DFT results

rock-salt LiCl (Fm-3m), partner: Li(001)
functional: DFT-r2SCAN
r2SCAN work of adhesion to Li(001): 0.24 J/m^2